{"formula": "InAlS3", "sg": "P2_1/m, #11", "xc": "r²SCAN+rVV10", "average atomic basin volume of indium from Bader analysis [Å^3]": 18.2, "average atomic basin volume of aluminum from Bader analysis [Å^3]": 4.8, "average atomic basin volume of sulfur from Bader analysis [Å^3]": 28.9}
{"formula": "YIrSn2", "sg": "Cmcm, #63", "case": "Mössbauer hyperfine parameters of 193Ir", "xc": "r²SCAN", "isomer shift (IS) at the Ir site relative to Ir metal [mm/s]": -0.38}
{"formula": "RbK2In3I6", "sg": "C2/m, #12", "xc": "r²SCAN+rVV10", "Vzz at the Rb nucleus [×10²¹ V/m²]": -0.76, "asymmetry parameter of the electric field gradient at Rb": 0.66, "magnitude of the Rb quadrupole coupling constant [MHz]": 2.47, "highest NQR transition frequency for Rb [MHz]": 1.32, "Vzz at the K nucleus [×10²¹ V/m²]": -0.27, "asymmetry parameter of the electric field gradient at K": 0.01}
{"formula": "Cu2Au2Zn7", "sg": "C2/m, #12", "xc": "r²SCAN", "ε″ (interband, 0.5 eV)": 58, "ε″ (interband, 0.75 eV)": 43, "ε″ (interband, 1 eV)": 34, "ε″ (interband, 1.25 eV)": 29, "ε″ (interband, 1.5 eV)": 27, "ε″ (interband, 2 eV)": 25}
{"formula": "Mg6PtAu2", "sg": "P-62m, #189", "xc": "r²SCAN", "450 nm reflectance [%]": 73, "550 nm reflectance [%]": 76, "633 nm reflectance [%]": 76, "650 nm reflectance [%]": 76}
{"formula": "VP2O7", "sg": "C2/c, #15", "xc": "r²SCAN+U", "convex hull distance ΔE_hull [meV per atom]": 20, "crystallographic density Dx [g/cm^3]": 3.09}
{"formula": "YWN3", "sg": "Cmcm, #63", "xc": "r²SCAN", "Vzz at the Y nucleus [×10²¹ V/m²]": -5.79, "asymmetry parameter of the electric field gradient at Y": 0.12, "Vzz at the W nucleus [×10²¹ V/m²]": -28.6, "asymmetry parameter of the electric field gradient at W": 0.33}
{"formula": "CaMgRuH6", "sg": "F-43m, #216", "xc": "r²SCAN shifted to the HSE06 gap", "optical absorption edge at 10 μm⁻¹ (direct transitions only) [eV]": 5.05, "α_dir(589 nm) [per μm]": 0.00, "ideal solar cell efficiency η (thickness L = 0.5 μm, direct absorption) [%]": 0.0}
{"formula": "ScTiRu2", "sg": "P4/mmm, #123", "xc": "r²SCAN", "ε″ (interband, 3 eV)": 22, "ε″ (interband, 5 eV)": 16}
{"formula": "Ba9Sc2Si6O24", "sg": "R-3, #148", "xc": "r²SCAN", "G-modulus [GPa]": 52.4, "E [GPa]": 132, "lateral contraction ratio ν": 0.25, "crystallographic density Dx [g/cm^3]": 5.03, "K [GPa]": 89.5, "universal anisotropy index A^U": 0.14}
{"formula": "Rh2PdSb", "sg": "I4/mmm, #139", "case": "Mössbauer hyperfine parameters of 121Sb", "xc": "r²SCAN", "Sb Mössbauer isomer shift with respect to InSb [mm/s]": 2.70, "electric quadrupole interaction parameter eQV_zz for antimony [mm/s]": 2.05, "Vzz at the Sb nucleus [×10²¹ V/m²]": -4.69, "asymmetry parameter of the electric field gradient at Sb": 0.00}
{"formula": "Zr2CuAs", "sg": "P2_1/m, #11", "xc": "r²SCAN", "unscreened Drude plasma frequency ħω_p [eV]": 3.58, "lowest principal unscreened plasma frequency [eV]": 2.39, "first (lowest) plasmon energy [eV]": 17.33, "percentage of solar radiation absorbed by an opaque slab [%]": 52, "T_lum (film thickness 10 nm) [%]": 30, "width of the hyperbolic region [eV]": 0.00}
{"formula": "VSbS2", "sg": "C2/c, #15", "xc": "r²SCAN", "average atomic basin volume of vanadium from Bader analysis [Å^3]": 9.4, "average atomic basin volume of antimony from Bader analysis [Å^3]": 28.1, "average atomic basin volume of sulfur from Bader analysis [Å^3]": 22.8}
{"formula": "SrPd5As3", "sg": "Cmcm, #63", "xc": "r²SCAN", "Fermi-level DOS projected onto Sr 4d orbitals (per eV per Sr atom)": 0.24, "Fermi-level DOS projected onto Pd 4d orbitals (per eV per Pd atom)": 0.29, "Fermi-level DOS projected onto As 4s orbitals (per eV per As atom)": 0.037, "Fermi-level DOS projected onto As 4p orbitals (per eV per As atom)": 0.43}
{"formula": "BaCl4", "sg": "P-1, #2", "xc": "r²SCAN+rVV10", "electron band mass [m0]": 3.30}
{"formula": "Sr2PaNpO8", "sg": "P2/m, #10", "xc": "r²SCAN", "mean atomic volume [Å³/atom]": 14.1}